DFT results

| compound | symmetry | system | method | remark | result |
|---|---|---|---|---|---|
| rhombohedral Hf2TiNbN4 | #160 | - | MACE-MPA-0 (machine-learned potential) | - | B0 279 GPa |
| orthorhombic Ti4CN3 | #65 | F replacing N (site 1 of 2), F doping level: 8.33% | r2SCAN | - | unit cell dimension a 6.065 angstrom; unit-cell parameter b 8.565 angstrom; length of lattice vector c 3.022 angstrom; average distance from the impurity site to the 6 nearest atoms 2.303 angstrom; relative change in volume per atom 1.383 % |
| USiSe | I4/mmm | (100) surface, 7.7 Å film | PBEsol | - | avg. NN distance rNN 2.702 angstrom; slab thickness d between the centres of the outermost atoms 6.389 angstrom; minimum distance between any two atoms 2.502 angstrom |
| BeSiP2 | I-42d | Mg substituting for Be, 1 in 16 | r2SCAN | - | unit cell dimension a 5.147 angstrom; length of lattice vector c 10.24 angstrom; average distance from the impurity site to the 4 nearest atoms 2.425 angstrom; relative change in volume per atom 1.529 % |
| tetragonal Al2PAs | #122 | - | PBEsol+D3(BJ) | - | formation enthalpy -0.43 eV per atom |
| HfZr3S6 | C2/m | (010) surface, 16.0 Å film | PBEsol | - | workfunction 4.13 eV |
| (001)-oriented orthorhombic Sc3As2S surface | #71 | film thickness 11.3 Å | r2SCAN | - | surface energy per unit area 1.54 J/m^2 |
| Fr2Se | - | (110) film, about 15 Å thick, with Rb for the outermost Fr | HSE12 | - | computed band gap 2.27 eV |
| La4SbTe7 | P-4m2 | neutral Te vacancy (site 3 of 5), 24-atom cell, from the pure elements | WC | doubtful: it includes the strain energy of another functional's geometry | formation energy E_f 0.69 eV |
| hexagonal Fe3Pb2Ge | #187 | - | PBEsol | - | formation enthalpy 0.19 eV per atom |
| cubic BeZn3Se4 | #215 | Sb replacing Zn, on 1 of 12 sublattice sites | WC | - | total magnetic moment per cell 1.001 Bohr magnetons; largest atomic spin magnetic moment 0.231 Bohr magnetons |
| cubic perovskite SrFeO3 | Pm-3m | Mn substituting for Fe, 1 in 8 | PBEsol+DMFT | - | largest screened d-shell local moment in the paramagnetic phase 3.985 Bohr magnetons; highest instantaneous on-site magnetic moment of the d electrons 4.112 Bohr magnetons |
| (110)-oriented tetragonal MnNi2Al3 surface | #123 | film thickness 4.0 Å | PBEsol+SOC | - | average DOS within approximately ±0.2 eV of the Fermi level 0.652 states/eV per atom; largest atomic spin magnetic moment 3.055 Bohr magnetons; maximum absolute local orbital moment 0.014 Bohr magnetons |
| triclinic Ga5BAs6 | #1 | Sb replacing As (site 5 of 6), on 1 of 24 sublattice sites | r2SCAN | - | substitutional energy 0.04 eV |
| tetragonal Hf4ZrC4 | #87 | Si replacing C, on 1 of 16 sublattice sites | PBEsol | - | average DOS within approximately ±0.4 eV of the Fermi level 0.293 states/eV per atom |
| Na3SbCo2O6 | C2/m | (010) surface, 9.1 Å film | r2SCAN+rVV10 | - | VBM depth below vacuum 3.83 eV |
| (100)-oriented orthorhombic PdGa3 surface | #63 | film thickness 6.8 Å | optB88-vdW | - | workfunction 4.21 eV |
| rhombohedral ThOHCl | #166 | - | MACE-MPA-0+D3(BJ) (machine-learned potential) | - | c44 13.80 GPa; Hill-averaged Poisson ratio 0.277 |
| (110)-oriented cubic ZrAuIn surface | #216 | film thickness 11.3 Å | PBEsol | - | workfunction 4.14 eV |
| (11-20)-oriented hexagonal EuCdPb surface | #186 | film thickness 10.0 Å | HSE06 | - | degree of spin polarisation around EF 56.94 %; largest atomic spin magnetic moment 7.004 Bohr magnetons |
| BeZn3Te4 | P-43m | - | r2SCAN | - | computed widest DOS gap near the Fermi level EF 2.287 eV; computed HOMO-LUMO energy gap ΔEHL 2.287 eV |
| MnSnSe4 | C2/m | - | PBEsol+SOC | - | net magnetization 0.48 μB per atom |
| tetragonal MgAu5Cu4 | #123 | neutral Cu-site vacancy (next to 8 Au and 6 Cu), 40-atom supercell | r2SCAN-L | - | average DOS within approximately ±0.4 eV of the Fermi level 0.289 states/eV per atom |
| tetragonal MoCr4 | #87 | - | LDA | - | average DOS within approximately ±0.2 eV of the Fermi level 0.715 states/eV per atom |